Calculated properties

r2SCAN predicts that YPt3B in P4mm has a formation energy from the elements of -1.01 eV atom⁻¹.